DFT results

The reaction O-H* + FeCp2 → O-Fe(C5H5)* + CpH (first ligand exchange) on hydroxylated α-Al2O3(0001) with 15.3 bridging OH/nm² (in-plane supercell area 1.37 nm²) was studied in HSE06-D3(BJ)//r2SCAN+rVV10 (remark: r2SCAN+rVV10 missed its lab check on barriers; a spin crossing wasn't calculated; its electronic state is in doubt), where its activation barrier (from the adsorbed state) equals 3.17 eV, its transition-state energy (relative to the separated reactants) equals 2.33 eV, its reverse barrier (from the adsorbed products) equals 1.67 eV and its overall barrier (largest rise from any state to a later one, desorption included) equals 3.17 eV.

A C atom (in C2H6Al; bonded to 3 H and Al; C-Al 1.96 Å) of the adsorbed product of the step O-H* + AlMe3 → O-AlMe2* + CH4 on hydroxylated m-HfO2(-111) surface with terminal OH, bridging OH and H2O coverages of 2.3, 2.3 and 2.3 nm⁻² (adsorbed at an areal density of 0.76/nm²) was studied in HSE06 ΔSCF on r2SCAN+rVV10 geometries (remark: not checked against measurements; the product may have lower forms), where its core-level C 1s binding-energy shift (relative to C bonded to 3 H and Al in gaseous AlMe3) equals -1.39 eV.

Within hybrid DFT (HSE06), a near-interface H_i at the GaN(0001)/HfO2 interface (depth 0.1 Å in GaN from interface 2 (N-polar (000-1) GaN/HfO2), q = +1: bonded to 1 N, q = -1: bonded to 3 Hf) (remark: one site in one model; includes a wider rearrangement of the stack; not converged with the cell's size; this method missed its lab check; includes rebonding) is found to have a mass-weighted displacement ΔQ between the charge states (+1/-1) of 42.3 amu^½ Å.

the reaction SiCH3* → CH3* + Si* on Sc/Si-terminated ScSi(010) (axes c < a < b) was studied in rev-vdW-DF2 (remark: this method missed its lab check), where its activation barrier from the adsorbed reactant equals 0.58 eV.

Within DFT (r2SCAN), an O atom (bonded to 2 In and 1 Ga; 3.75 Å from the defect) at an O vacancy (charge +2; the missing O was bonded to 3 In and 1 Ga; nearest metals In at 1.9 Å, In at 2.2 Å, Ga at 2.4 Å, In at 2.6 Å and In at 3.3 Å) in amorphous In-Ga oxide (In:Ga = 3:1) (remark: not checked against measurements; a learned potential made the glass; without the cell's charged background, about 0.2 eV higher per unit of positive charge; with the core hole its sign may differ) is found to have an initial-state O 1s binding-energy shift (relative to its element's mean in the defect-free film) of 0.18 eV and an initial-state O 1s binding-energy shift (relative to the same atom without the defect) of 0.43 eV.

the reaction cyclo[CH2CH2CHCHCH2CHCHCH]* + O* → cyclo[CH2CHCHCH2CHCHCHCH]* + OH* on Rh(100) was studied in rev-vdW-DF2 (remark: this method missed its lab check), where its activation barrier from the separately adsorbed reactants equals 0.82 eV.

the short-circuited Cr(110)/Pca2_1-HfO2(001)/Cr(110) heterostructure (8 cation planes thick, bcc Cr strained to fit the film, abrupt single-domain model, polarization counted from cubic fluorite, at the interface that the polarization points toward) was studied in r2SCAN+rVV10 (remark: not checked against measurements; the electrode is strained by up to 5.4%), where its distance from the film's outermost cations to the electrode's first plane equals 2.39 Å, its buckling of the electrode's first plane equals 0.33 Å, its Bader charge of the nearer half of the electrode equals 1.00 e/nm², its mean Bader charge of the film's outermost O equals -1.31 e and its greatest height of the film's O beyond its outermost cations equals 0.91 Å.

Within LAK on r2SCAN geometries, an O atom (bonded to 1 Ga and 3 Zn; 3.93 Å from the defect) at interstitial H (charge +1; as a hydroxyl; nearest metals Zn at 2.6 Å, Ga at 2.8 Å, In at 2.8 Å, In at 2.8 Å and Ga at 2.9 Å) in amorphous indium gallium zinc oxide with an atomic ratio of In:Ga:Zn = 2:1:3 (remark: such values missed their lab check; a learned potential made the glass; includes a lasting rearrangement of the glass) is found to have a quadrupole coupling C_Q of ¹⁷O of 2.33 MHz.

Within r2SCAN+rVV10, the reaction Cl(g) → Cl(surface) on Cl/diamond(100), coverage 4.0 Cl nm⁻², adsorbed on the clean 2×1 reconstruction with symmetric dimers (1.01 nm² slab cell) (remark: this method missed its lab check on metals; r2SCAN+rVV10's magnetism here may be an artefact) is found to have a mean reaction energy (from zero up to this coverage) of -3.59 eV.

Within optB86b-vdW on r2SCAN geometries, In on Nb's site in NbC [Fm-3m] (remark: not checked against measurements) is found to have a solution energy (against bulk In and bulk Nb) of 5.13 eV.

An O atom (neighbours Zn at 1.98 Å (which has 5 O), In at 2.13 Å (6 O), In at 2.20 Å (4 O), In at 2.23 Å (6 O); 3.9 Å from the defect) at an O vacancy holding one H (charge -1; as H on metal; the missing O was bonded to 4 In; nearest metals In at 1.8 Å, In at 1.9 Å, In at 2.1 Å, In at 2.8 Å and Ga at 3.7 Å) in amorphous indium gallium zinc oxide with an atomic ratio of In:Ga:Zn = 5:1:3 was studied in DFT (r2SCAN) (remark: such values missed their lab check; a learned potential made the glass; it may ionize in a larger cell; metals trap two of the electrons, and in HSE06 such forms are almost never as stable as charge +1; the sign means little, as η is near 1), where its quadrupole coupling C_Q of ¹⁷O equals 3.11 MHz and its field-gradient asymmetry η equals 0.94.

A Ga atom (bonded to 4 O; 2.86 Å from the defect) at interstitial H (charge -1; as a hydroxyl; nearest metals Ga at 2.4 Å, Zn at 2.5 Å, Ga at 2.7 Å, Zn at 2.8 Å and Ga at 2.9 Å) in amorphous Ga-Zn oxide (Ga:Zn = 2:1) was studied in DFT (r2SCAN) (remark: such values missed their lab check; a learned potential made the glass; metals trap two of the electrons; includes a lasting rearrangement of the glass), where its quadrupole coupling C_Q of ⁷¹Ga equals 13.2 MHz and its field-gradient asymmetry η equals 0.72.